the HfO2(011) (Pbca)/Mg3P2O8(011) (P2_1/c) interface was studied in r²SCAN+rVV10, where its work of interfacial separation equals 1.63 J m⁻², its minimum distance across the interface d_min equals 1.90 Å and its interface dipole barrier equals -1.06 eV.